First-principles data

HSEsol run on Au2 Cu1 Pb1 Te4 in Fmm2, orthorhombic finished: mean density of states in a window of roughly ±0.4 eV centred on EF = 0.371 states/eV per atom
PET-OMAD-S (machine-learned potential) run on Sc2Ni3Zn in P63/mmc, Ti substituting for Sc, 1 in 12 finished: substitution energy E_sub = 0.55 eV
WC run on Ba2Se3S in P1, Bi substituting for Se (site 2 of 3), 1 in 18 (remark: doubtful: it includes the strain energy of another functional's geometry) finished: substitution energy E_sub = 1.03 eV
BLYP run on MgIrGe in P4/nmm, (100) surface, 12.2 Å film finished: mean density of states in a window of roughly ±0.2 eV centred on EF = 0.511 states/eV per atom
r²SCAN run on C4 Hf1 Si1 Ti2 in P3m1, trigonal finished: theoretical minimum direct band gap = 1.145 eV
OFR2 run on Cr3C2 in Cmcm, Co substituting for Cr (site 1 of 2), 1 in 18 (remark: doubtful: it includes the strain energy of another functional's geometry) finished: substitution energy E_sub = 0.57 eV
PBEsol run on Al4 In1 N2 P3 in R3m, rhombohedral, (11-20) facet, 7.3-Å-thick slab finished: electron affinity = 4.27 eV
optPBE-vdW run on Sr4BiP2 in I-42d finished: mean density of states in a window of roughly ±0.4 eV centred on EF = 0.794 states/eV per atom
r²SCAN run on In1 Mg2 Rh3 in Cmmm, orthorhombic finished: volume = 15.3 A^3/atom
PBEsol run on filled skutterudite ThPt4Ge12, substitutional Au on the Pt site (Au(Pt)), 1/8 substitution finished: mean density of states in a window of roughly ±0.4 eV centred on EF = 0.421 states/eV per atom
HSE03 run on Ga5 O8 Zn1 in I-4m2, tetragonal, neutral antisite Zn on the Ga sublattice (Zn(Ga)) (4-fold site), 28-atom simulation cell finished: mean density of states in a window of roughly ±0.4 eV centred on EF = 0.040 states/eV per atom
LDA run on Cd1 Mg2 O6 Zn3 in Pm, monoclinic, neutral missing Mg atom (v(Mg)) (site 1 of 2), 24-atom simulation cell finished: net spin magnetization integrated over the cell = 0.000 Bohr magnetons, maximum atom-resolved spin moment = 0.000 Bohr magnetons
PBEsol run on Cu4 Sc1 Y5 in P4/mmm, tetragonal, (110) facet, 9.7-Å-thick slab finished: surface formation energy = 1.16 J m⁻²
r²SCAN run on Cr1 Mo4 V8 in C2/m, monoclinic, (100) facet, 8.5-Å-thick slab finished: mean nearest-neighbour distance = 2.454 angstrom, extent of the slab's atomic coordinates along the surface normal = 7.617 angstrom, minimum atomic pair distance r_min = 2.349 angstrom
r²SCAN run on Mg1 Ni2 Ta1 in P4/mmm, tetragonal, (110) facet, 8.7-Å-thick slab finished: mean density of states in a window of roughly ±0.2 eV centred on EF = 0.530 states/eV per atom
HSE06 run on Fe1 La2 Mg1 Se6 in R-3, rhombohedral finished: magnetic moment per atom = 0.06 μB/atom